Calculated properties

an Al vacancy near the interface of Al₀.₂₅Ga₀.₇₅N strained in-plane to the GaN(0001) lattice (d = 1.0 Å into Al₀.₂₅Ga₀.₇₅N from interface 2, (000-1) N-face of GaN abutting Al₀.₂₅Ga₀.₇₅N, NN: 4 N) was studied in DFT-HSE06 (remark: one site in one model; the defect moves or rebonds away from this site), where its net spin moment, q = +4 equals 1 Bohr magnetons, its minimum N–N distance across the vacancy (q = +4) equals 1.43 Å and its largest atomic Hirshfeld spin population, on N, charge state +4 equals 0.41 Bohr magnetons. Within ωB97M-V//r²SCAN+rVV10, the etch reaction CdF2(s) + HBr(g) → CdFBr(g) + HF(g) of bulk solid phase of CdF₂ (space group Fm-3m) (remark: only r2SCAN+rVV10 has a lab check's verdict) is found to have an overall reaction energy, normalized per atom removed of 2.07 eV. Within r²SCAN+rVV10, the reaction O-H* + O-InMe(dmp)* → (O)2In(dmp)* + CH4 (later ligand exchange; following O-H* + InMe2(dmp) → O-InMe(dmp)* + CH4; the grafted In is bonded to one O and one OH of the surface; dmp = 3-dimethylaminopropyl) on hydroxylated bixbyite In2O3(111), with 3.4 bridging OH per nm² (1.78 nm² cell) (remark: not checked against measurements; may be largely strain) is found to have a ΔE_rxn (separated products) of 1.63 eV, an energy of reaction to the adsorbed products (desorption not included) of 1.37 eV and a desorption energy E_des (gaseous product) of 0.26 eV. Within DFT-r2SCAN, an O atom (bonded to 3 In and 1 Ga; 3.40 Å from the defect) at an O vacancy (charge 0; the missing O was bonded to 2 In and 1 Ga; nearest metals In at 1.8 Å, Ga at 1.8 Å, In at 2.5 Å, Ga at 3.6 Å and Ga at 3.6 Å) in non-crystalline In-Ga oxide of metal composition In:Ga = 1:2 (remark: such values missed their lab check; a learned potential made the glass) is found to have a nuclear quadrupole coupling constant C_Q of ¹⁷O of 1.72 MHz and a quadrupolar asymmetry parameter ηQ of 0.80. Within rev-vdW-DF2, the band of the rock of CH3 bonded to C (mixed with the twist of CH2 bonded to C and Zn; the higher in wavenumber of 2 such; one mode per cell) at the reacting site after the step O-SiMe3* + ZnEt2 → O-ZnEt* + SiMe3Et (earlier: SiMe3(NMe2) binds at O-H and loses NMe2 as HNMe2) on α-cristobalite SiO2(101) with 4.9 single silanols per nm² (1.6 nm² cell) (remark: not checked against measurements; the product may have lower forms) is found to have an infrared intensity per cell for polarization perpendicular to the surface of 0.1 km/mol. Within r²SCAN molecular dynamics, the recoil ejection of HfCl from the surface of monoclinic-phase HfO₂ (-111), bare, then loaded with HCl at 0.8 per square nanometre (outward-normal kick to the whole HfCl group incl. shared ligands, 6 Hf-O and 2 Cl-Hf bonds to the surface, Hf 1.82 Å below the highest atom, 1.31 nm² cell, 0 K, one trajectory, 22.91 eV recoil, departing fragment = kicked atoms plus ligands that stayed on them, minus any that broke away) is found to have a magnetization inside the outgoing fragment's atomic spheres at 11.8 fs of 0.00 Bohr magnetons, a magnetization inside the outgoing fragment's atomic spheres at 23.8 fs of 0.00 Bohr magnetons, a magnetization inside the outgoing fragment's atomic spheres at 37.3 fs of 0.00 Bohr magnetons, a magnetization inside the outgoing fragment's atomic spheres at 52.3 fs of 0.00 Bohr magnetons, a magnetization inside the outgoing fragment's atomic spheres at 68.8 fs of 0.00 Bohr magnetons and a magnetization inside the outgoing fragment's atomic spheres at 88.3 fs of 0.00 Bohr magnetons. Within DFT-PBEsol, rock-salt SrO with 2 Mg for Sr in 16 formula units (one quasi-random cell, stress-free, space group Cm, pseudocubic axes a ≤ b ≤ c, single domain at 0 K and fixed strain) (remark: the same calculation in r2SCAN+rVV10 missed its lab check; a very soft mode makes the permittivity uncertain along one axis; the cell is polar, so this may be a frozen ferroelectric's response) is found to have an isotropic average of the static dielectric tensor of 35.4, a total (electronic + ionic) dielectric constant along a of 67.1, an εb(0) of 19.5 and a static dielectric constant along c of 19.5. the Pt(111)/w-AlN(0001)/Pt(111) capacitor in short circuit (8 cation planes thick, fcc Pt strained to fit the film, single domain, with 1/3 F added for each outermost cation at its top interface, polarized toward the top interface, planes counted from the interface that the polarization points away from) was studied in r²SCAN+rVV10 (remark: not checked against measurements; an electrode reconstructed), where its N(EF) in cation plane 7 equals 0.0015 per eV per cation and its N(EF) in cation plane 8 equals 0.0094 per eV per cation. The point defect Co_Ge in tetragonal germanium oxide (N↑ − N↓ equivalent to 2 μB at q = -1 and 3 μB at q = -2, higher-lying local minimum at q = -1) was studied in DFT-r2SCAN (remark: a lower electronic state was found; from an extrapolated curve; such barriers missed their lab check, and real ones can be far lower), where its Eb,p (classical, CC diagram, q = -2 before capture) equals 0.59 eV. An In atom (bonded to 6 O at 2.05 to 2.59 Å) in amorphous In-Ga oxide (In:Ga = 1:1) (defect-free, quenched sample 5) was studied in DFT-r2SCAN (remark: such values missed their lab check, which had only other elements; a learned potential made the glass; the sign means little, as η is near 1), where its ¹¹⁵In quadrupolar coupling constant C_Q equals 67 MHz and its quadrupolar asymmetry parameter ηQ equals 0.99. Interstitial Pd in Si2CN4 (space group Aea2) was studied in DD-RSH-CAM (remark: a lower state may be missing; this method missed its lab check on levels), where its 0–0 transition energy for hole capture starting from charge state 0 equals 3.76 eV, its lattice relaxation energy for hole capture by the 0 charge state equals 1.69 eV, its average phonon energy ⟨ħω⟩ for hole trapping at a defect of charge 0 equals 68 meV, its classical barrier for nonradiative hole capture in charge state 0 equals 0.64 eV, its photoluminescence peak energy for radiative recombination of a valence-band hole with the defect in charge state 0 equals 2.08 eV and its emission linewidth at 300 K for hole capture by the 0 charge state equals 0.86 eV. A metal with a share of the trapped electrons at an O vacancy holding one H (charge -1; with two electrons trapped on metals) in amorphous 1:1:4 indium-gallium-zinc oxide was studied in r²SCAN ΔSCF (remark: not checked against measurements; a learned potential made the glass; most sites may ionize in a larger cell; some sites include a lasting rearrangement of the glass; most sites are probably less stable than at charge +1), where its dispersion (1 s.d.) of indium 3d core-level shifts among the 15 such sites occupied by indium equals 0.27 eV and its dispersion (1 s.d.) of zinc 2p core-level shifts among the 14 such sites occupied by zinc equals 0.19 eV.